Calculated properties

At the transition-state theory on ωB97M-V//r2SCAN+rVV10 level, H2 adsorbed on β-Si3N4(0001) with 6.0 OH and 6.0 NH per nm², carrying the product of O-H* + Ru(tmm)(CO)3 → O-Ru(CO)3(tmm·H)* (simulation cell cross-section 1.50 nm²) (remark: not checked against measurements; the slab has a lower form) shows a log10 of the rate constant of molecular desorption in s⁻¹ (150 °C) of 12.7, a log10 of the rate constant of molecular desorption in s⁻¹ (250 °C) of 12.7, a log10 of the rate constant of molecular desorption in s⁻¹ (350 °C) of 12.7 and a log10 of the rate constant of molecular desorption in s⁻¹ (450 °C) of 12.7.

According to HSE06, the Ga-Zn pair (Ga_Zn–Zn_Ga) in InGaZnO₄ [P2/m] (Ga and Zn ordered in rows, charge +1, spin 1/2, about C1 symmetry, nucleus: Zn with 4 O at 1.95 to 2.04 Å, 2.04 Å from the atom with the most spin) has a quadrupole coupling eQVzz/h of ⁶⁷Zn of 16.7 MHz, a field-gradient asymmetry η of 0.47, a net spin on the atom (in its Voronoi cell) of 0.001 electrons, a net s spin on the atom (in its PAW sphere) of -0.004 electrons, a net p spin on the atom (in its PAW sphere) of -0.005 electrons and a net d spin on the atom (in its PAW sphere) of 0.009 electrons.